Calculated properties

- amorphous SiCN:H with a hydrogen content of 39 at.% (simulation cell Si36N22C28H54), reaction Si-N + H2O → Si-OH + H-N of one molecule with one Si-N bond, one 1.75 Å bond picked for low TS energy and forming Si–N–Si angles of 113° and 122°, with 1 H and 3 N on the attacked Si and 3 Si on the leaving N: r2SCAN+rVV10 (remark: the glass is a bond-switching model; the highest of 2 saddles) ΔZPE‡ relative to the separated gas molecule and glass host -0.02 eV